Calculated properties

O4 Sn2 Ti1 (space group P4$_{2}$/mbc), carriers: holes by hybrid DFT (HSE06) → hole mass m$_{h}$ along the lowest-mass direction with the HSE06 hybrid functional 1.26 mₑ, HSE06 hole effective mass along the heaviest direction 1.52 mₑ, m*$_{DOS}$,h (HSE06) 3.03 mₑ, assured hole DOS mass m$_{dh}$ calculated with the HSE06 hybrid functional 3.03 mₑ, valence-band N$_{v}$*K* at the HSE06 level 3.4, assured hole Fermi surface complexity factor (HSE06) 3.4
Ca1 O8 Pb2 Sr5 (space group I-42m), carriers: holes by hybrid DFT (HSE06) → hole mass m$_{h}$ along the lowest-mass direction with the HSE06 hybrid functional 0.28 mₑ, HSE06 hole effective mass along the heaviest direction 0.30 mₑ, assured hole DOS mass m$_{dh}$ calculated with the HSE06 hybrid functional 0.28 mₑ, valence-band N$_{v}$*K* at the HSE06 level 0.9, assured hole Fermi surface complexity factor (HSE06) 0.9, minimum vertical separation between the two highest valence bands near the VBM (HSE06) 1.65 eV
Tl2LaBr5 (space group Pnma), carriers: holes by hybrid DFT (HSE06) → hole mass m$_{h}$ along the lowest-mass direction with the HSE06 hybrid functional 0.41 mₑ, HSE06 hole effective mass along the heaviest direction 0.79 mₑ, m*$_{DOS}$,h (HSE06) 0.57 mₑ, assured hole DOS mass m$_{dh}$ calculated with the HSE06 hybrid functional 0.57 mₑ, valence-band N$_{v}$*K* at the HSE06 level 1.0, assured hole Fermi surface complexity factor (HSE06) 1.0
S2 Se1 Zr1 (space group P2$_{1}$/m), carriers: holes by hybrid DFT (HSE06) → hole mass m$_{h}$ along the lowest-mass direction with the HSE06 hybrid functional 0.20 mₑ, HSE06 hole effective mass along the heaviest direction 5.64 mₑ, assured hole DOS mass m$_{dh}$ calculated with the HSE06 hybrid functional 0.91 mₑ, valence-band N$_{v}$*K* at the HSE06 level 2.6, assured hole Fermi surface complexity factor (HSE06) 2.6, minimum vertical separation between the two highest valence bands near the VBM (HSE06) 0.36 eV
Ac2Sn2O7 (space group Fd-3m), carriers: holes by hybrid DFT (HSE06) → hole mass m$_{h}$ along the lowest-mass direction with the HSE06 hybrid functional 1.28 mₑ, HSE06 hole effective mass along the heaviest direction 1.28 mₑ, assured hole DOS mass m$_{dh}$ calculated with the HSE06 hybrid functional 1.11 mₑ, valence-band N$_{v}$*K* at the HSE06 level 0.8, assured hole Fermi surface complexity factor (HSE06) 0.8, minimum vertical separation between the two highest valence bands near the VBM (HSE06) 0.06 eV
Hg2 O3 V1 (space group C2/m), carriers: holes by hybrid DFT (HSE06) → hole mass m$_{h}$ along the lowest-mass direction with the HSE06 hybrid functional 0.18 mₑ, HSE06 hole effective mass along the heaviest direction 17.34 mₑ, assured hole DOS mass m$_{dh}$ calculated with the HSE06 hybrid functional 1.54 mₑ, valence-band N$_{v}$*K* at the HSE06 level 6.9, assured hole Fermi surface complexity factor (HSE06) 6.9, minimum vertical separation between the two highest valence bands near the VBM (HSE06) 1.44 eV